DFT results

With HSE06 ΔSCF on r²SCAN geometries, we obtain for a Ga atom (with a share of the trapped electrons; neighbours O at 1.90, 1.92 and 1.96 Å; nearest metal In at 2.70 Å; 2.69 Å from the defect) at interstitial H (charge -1; as a hydroxyl; nearest metals Zn at 2.4 Å, Zn at 2.4 Å, Ga at 2.7 Å, In at 3.0 Å and Zn at 3.4 Å) in low-density non-crystalline InGaZnO4 (mass density 5.24 g/cm³) (remark: not checked against measurements; a learned potential made the glass; metals trap two of the electrons, and in HSE06 such forms are almost never as stable as charge +1; includes a lasting rearrangement of the glass; without the cell's charged background, about 0.2 eV higher per unit of positive charge) a Ga 2p BE shift vs. mean Ga BE of the defect-free film of -0.47 eV.